Computed values

- MgOSc₃ (Pm-3m, cubic), neutral Mg_Sc, 40-atom supercell: PBEsol DOS near E_F (about ±0.4 eV) 0.733 states/eV per atom
- O₃SnTi, free-standing 2D crystal: r2SCAN E_vac − E_VBM 5.71 eV
- Ag₃FS₃Te (R3m, rhombohedral): WC (remark: doubtful: it includes the strain energy of another functional's geometry) E_form -0.24 eV atom⁻¹
- HfS₁₂Sn₄Zr₃ (Pm, monoclinic): r2SCAN mean nearest-neighbour (NN) distance of zirconium for a coordination number of 6 2.575 angstrom, mean nearest-neighbour (NN) distance of hafnium for a coordination number of 6 2.550 angstrom
- MoNb₅Ti₂(100) surface (I4/mmm, tetragonal), 11.4 Å thick layer: rev-vdW-DF2 vacuum work function 4.85 eV
- ReO3-type calcium zirconium hexafluoride(110) surface, 12.0 Å thick layer: HSE06 mean nearest-neighbour distance 2.031 angstrom, film thickness (nucleus to nucleus) 12.00 angstrom, closest atom–atom distance 1.907 angstrom
- BeP2 (P21/c), (001) surface, 10.3 Å film: HSE12s theoretical bandgap 0.75 eV
- Ge₃PtTe₄Y₈ (R-3m, rhombohedral): r2SCAN lattice parameter a 8.453 angstrom, c-axis length 21.38 angstrom
- Sr3GaO (Pm-3m), neutral N interstitial, 40-atom cell: r2SCAN DOS near E_F (about ±0.4 eV) 0.605 states/eV per atom
- Mg2C (Fm-3m), Y substituting for Mg, 1 in 32: r2SCAN+D3(BJ) (remark: doubtful: the moment doesn't fit the electron count, so bands are partly filled on this k-mesh) net μ_spin per cell 0.778 μB, largest single-site spin moment (m_max) 0.025 μB
- L12 MgPt₃, neutral Pt_Mg, 32-atom supercell: r2SCAN DOS near E_F (about ±0.4 eV) 0.776 states/eV per atom
- HSe₂Ta (R3m, rhombohedral): rev-vdW-DF2 m_h* (harmonic average over directions) 1.126 mₑ
- GeO₈Zr₃ (I-42m, tetragonal), La_Zr (4-fold site), site fraction 1/6: MACE-MPA-0 (machine-learned potential) substitution energy E_sub 2.21 eV
- Ti3TaIn2 (P4/mmm): PET-OMat-S (machine-learned potential) bulk modulus B 103 GPa
- AlAu₆La₂(11-20) surface (P-3m1, trigonal), 9.4 Å thick layer: WC (remark: doubtful: it includes the strain energy of another functional's geometry) γ_surf 1.22 J m⁻²
- WRhPtNi (I-4m2), neutral Ni vacancy, 32-atom cell, from the pure elements: PET-OMat-S (machine-learned potential) E_form 1.49 eV
- YCuS2 (P3m1), (11-20) surface, 7.7 Å film: PBEsol CBM depth below vacuum 2.95 eV
- CuIn(10-10) surface (P6/mmm, hexagonal), 10.7 Å thick layer: r2SCAN mean nearest-neighbour distance 2.609 angstrom, film thickness (nucleus to nucleus) 9.499 angstrom, closest atom–atom distance 2.558 angstrom
- Bi₂Ge₂Se₅(010) surface (Cm, monoclinic), 8.6 Å thick layer: HSEsol E_vac − E_VBM 5.04 eV
- TiZn₃(0001) surface (P6₃/mmc, hexagonal), 8.5 Å thick layer: LDA DOS near E_F (about ±0.2 eV) 0.910 states/eV per atom
- Al₃CuGa₄La₂ (P-4m2, tetragonal), neutral v_La, 30-atom supercell: LDA (remark: doubtful: the average over energy may be far from the value at the Fermi level itself, and can even change the other way) DOS near E_F (about ±0.4 eV) 0.309 states/eV per atom
- Sb₃Sn (Pmm2, orthorhombic), Bi_Sb (next to 2 Sb and 4 Sn), site fraction 1/24: r2SCAN+SOC (remark: doubtful: it includes the strain energy of another functional's geometry) substitution energy E_sub 0.03 eV
- 1T-niobium(IV) selenide, Zn_Nb, site fraction 1/9: rVV10 DOS near E_F (about ±0.4 eV) 0.530 states/eV per atom
- AlS₃Si (P-31m, trigonal): r2SCAN+D3(BJ) electron band mass 0.43 mₑ
- La₅Zn₃ (P4/mmm, tetragonal): r2SCAN+SOC DOS near E_F (about ±0.4 eV) 1.034 states/eV per atom
- Br₆MnV₂ (C2/m, monoclinic): r2SCAN+rVV10 (remark: not the ground state) lattice parameter a 14.00 angstrom, unit cell dimension b 3.812 angstrom, c-axis length 9.036 angstrom
- vanadium monoboride (Pnma, orthorhombic), neutral Nᵢ, 32-atom supercell: HSE06 DOS near E_F (about ±0.4 eV) 0.247 states/eV per atom
- Au₂Cu₃InSn₆ (P-3m1, trigonal): WC DOS near E_F (about ±0.4 eV) 0.411 states/eV per atom
- NaBaAgSnSe4 (I-4), (100) surface, 11.1 Å film: r2SCAN+SOC γ_surf 0.28 J m⁻²
- CoNi₄Pd (P4mm, tetragonal): MS-B86bl magnetic moment 0.83 μB per atom
- Ni₃PtSi₅ (P3m1, trigonal), neutral v_Ni (next to 4 Si), 36-atom simulation cell, with respect to the elemental phases: LDA (remark: doubtful: it includes the strain energy of another functional's geometry) E_form 0.93 eV
- AlInO₃(100) surface (Pnma, orthorhombic), 7.9 Å thick layer: HISS+SOC theoretical bandgap 4.15 eV